crystal & theory & remark & result \\
\hline
Σ55 (9-52)[11-2] symmetric tilt grain boundary in fcc Ir & GGA-PBEsol & the same calculation in r2SCAN missed its lab check & grain boundary energy 2.053 J/m^2 \\
(0 0 1)/(-2 2 1) asymmetric tilt grain boundary with a 70.5° misorientation about [110] in fcc Cu & GGA-PBEsol & not checked against measurements; a lower structure may exist; sensitive to the k-points & grain boundary energy 0.67 J/m^2 \\
the (301)[010] symmetric tilt grain boundary in C11b MoSi2 & r²SCAN & not checked against measurements & grain boundary energy 1.783 J/m^2; V$_{exc}$ per unit area 0.34 Å \\
Σ73 (1 1 12)[1-10] symmetric tilt grain boundary in bcc W & r²SCAN & this method missed its lab check & grain boundary energy 2.131 J/m^2; V$_{exc}$ per unit area 0.21 Å \\
(31-42) twin boundary of hexagonal close-packed Ru & GGA-PBEsol & the same calculation in r2SCAN missed its lab check & grain boundary energy 2.206 J/m^2 \\
the asymmetric 45.0° grain boundary (4 -4 1)/(-1 -14 10) (Σ99) in fcc Rh & GGA-PBEsol & not checked against measurements & grain boundary energy 1.84 J/m^2 \\
Σ5 (110)/(7-10)[001] asymmetric tilt grain boundary in bcc Mo & GGA-PBEsol & the same calculation in r2SCAN missed its lab check & grain boundary energy 2.149 J/m^2 \\
asymmetric 48.9° grain boundary (1 -4 0)/(-10 -2 7) (Σ51) in fcc Al & RPBE & not checked against measurements & grain boundary energy 0.5 J/m^2 \\
Σ21 (541)[-111] symmetric tilt grain boundary in CsCl-type IrAl & GGA-PBEsol & not checked against measurements & grain boundary energy 1.260 J/m^2 \\